* ScZrTaO6 (space group P42nm), neutral Sc-on-Zr antisite, 36-atom cell, from the pure elements: r²SCAN+rVV10 (remark: doubtful: it includes the strain energy of another functional's geometry) formation energy 2.50 eV
* Pt4S2Se3Te3 (space group P1, No. 1), neutral Te-on-Pt antisite defect (Te_Pt) (next to 2 S and 4 Te), pure-element reservoirs, 24-atom supercell: PET-OMat-S (machine-learned potential) (remark: doubtful: it includes the strain energy of another functional's geometry) formation energy 2.12 eV
* MgIrRhAl (space group F-43m), neutral Ir-on-Mg antisite, 32-atom cell, from the pure elements: MACE-MPA-0 (machine-learned potential) formation energy 2.10 eV
* Zr2CoZn (space group P4/mmm), neutral Zn-on-Co antisite, 32-atom cell, from the pure elements: PET-OMat-S (machine-learned potential) formation energy 0.21 eV
* matlockite-type BiOBr, neutral Bi vacancy (V_Bi), pure-element reservoirs, 24-atom supercell: r²SCAN+D3(BJ) formation energy 7.22 eV
* LiCuIn2Se4 (space group I-42m, No. 121), neutral In vacancy (V_In), pure-element reservoirs, 32-atom supercell: MS-B86bl (remark: doubtful: it includes the strain energy of another functional's geometry) formation energy 3.36 eV
* HgS (space group P42/mnm), neutral Hg vacancy, 32-atom cell, Hg-rich: GAM formation energy 2.51 eV
* Ba4ScBi3O12 (space group Im-3m, No. 229), neutral Ba vacancy (V_Ba), pure-element reservoirs, 40-atom supercell: HSE06 (remark: doubtful: it includes the strain energy of another functional's geometry) formation energy 6.16 eV